Crystal; System; Functional; Remark; Result
reaction of adsorbed H2 with adsorbed O to form adsorbed OH and adsorbed H on ruthenium (10-11); -; RPBE//rev-vdW-DF2; not checked against measurements; energy of reaction with all species adsorbed separately -0.14 eV
amorphous InGaZnO4 generated with a cooling rate of 270 K/ps; "O atom (bonded to 1 In and 3 Zn; to 1 In and 2 Zn without the defect; 2.36 Å from the defect) at an O vacancy (charge +2; the missing O was bonded to 3 In and 1 Zn; nearest metals In at 1.8 Å, Zn at 2.2 Å, In at 2.4 Å, In at 2.6 Å and Zn at 3.3 Å)"; r2SCAN meta-GGA; "such values missed their lab check; a learned potential made the glass; includes a lasting rearrangement of the glass"; "¹⁷O C_Q 2.10 MHz; quadrupole asymmetry parameter η 0.80"